Computed values

Calculations on the reaction C2H2N3* + H2 → triazole + H* at a full inhibitor layer of 1,2,4-triazole (bound by triazole + NH2* → C2H2N3* + NH3; 3.4 per nm²) on NH₂/NH-terminated amorphous Si₃N₄ (4.3 NH₂/nm², 4.3 NH/nm²) (supercell area 1.16 nm², p_gas = 10 Pa) with transition-state theory on optB88-vdW//r2SCAN+rVV10 (remark: r2SCAN+rVV10 missed its lab check on layers' densities and losses; its edge-sharing tetrahedra may be unusually reactive; one patch of a glass that a learned potential made; the slab has a lower form) yield an Arrhenius E_a of the reaction from the adsorbed state at 250 °C of 2.83 eV, a log10 of the forward rate constant from the adsorbed state (s⁻¹) at 250 °C of -14.2 and a base-10 logarithm of the reactive sticking coefficient, 250 °C of -27.4. With transition-state theory on r2SCAN+rVV10, we obtain for the reaction O-H* + Ru(acac)3 → O-Ru(acac)2* + Hacac (Ru(acac)3 = tris(acetylacetonato)ruthenium) at a full inhibitor layer of (dimethylamino)trimethylsilane (bound by SiMe3(NMe2) + H* → SiC3H9* + C2H7N; 2.8 per nm²), less one molecule per cell, on a-SiO₂ slab with 4.1 surface OH per nm² (supercell area 1.45 nm², p_gas = 10 Pa) (remark: not checked against measurements; crowded by its periodic images; from a constrained structure, not a true saddle; one patch of a glass that a learned potential made; the slab has a lower form; the top may be a constrained point on the way into the layer; with estimated vibrations) an Arrhenius E_a of the reaction from the adsorbed state at 250 °C of 1.75 eV, a log10 of the first-order pre-exponential factor for reaction of the adsorbed species in s⁻¹ at 250 °C of 10.5 and a log10 of the forward rate constant from the adsorbed state (s⁻¹) at 250 °C of -6.3. With transition-state theory on rev-vdW-DF2//r2SCAN+rVV10, we obtain for the reaction [S]* + HfCp(NMe2)3 → NMe2* + [S]Hf(C5H5)(NMe2)2* (HfCp(NMe2)3 = (cyclopentadienyl)tris(dimethylamido)hafnium) at a full inhibitor layer of benzenethiol (bound by PhSH → C6H5* + S* + ½ H2; 1.9 per nm²) on bare ruthenium(0001) (supercell area 1.57 nm², p_gas = 10 Pa) (remark: not checked against measurements; from a constrained structure, not a true saddle; with estimated vibrations) an Arrhenius E_a of the reaction from the adsorbed state at 250 °C of 1.81 eV, a log10 of the forward rate constant from the adsorbed state (s⁻¹) at 250 °C of -9.1, a log10 of the reverse rate constant in s⁻¹ at 250 °C of 3.1 and a log10 of the forward turnover frequency in s⁻¹ at 250 °C, neglecting the reverse reaction of -17.4.